First-principles data

amorphous indium-gallium oxide (1:2 In:Ga), O atom (bonded to 2 In and 2 Ga; 2.72 Å from the defect) at interstitial H (charge -1; as H on metal; nearest metals Ga at 1.6 Å, Ga at 1.8 Å, Ga at 2.9 Å, Ga at 3.1 Å and In at 3.2 Å); r2SCAN meta-GGA (remark: such values missed their lab check; a learned potential made the glass; usually not the lowest form at this charge; includes a lasting rearrangement of the glass); ¹⁷O quadrupolar coupling constant C_Q 2.98 MHz; quadrupolar asymmetry 0.83